Calculated properties

Task: estimate the DFT-PBEsol result for a perovskite superlattice with SrTiO$_{3}$ and CaZrO$_{3}$ layered parallel to the (111) plane (3:1 cation layers per repeat, no external stress) (remark: not checked against measurements).
Answer: ΔE vs. 0.75 SrTiO$_{3}$ (perovskite) + 0.25 CaZrO$_{3}$ (perovskite) 91.9 meV per formula unit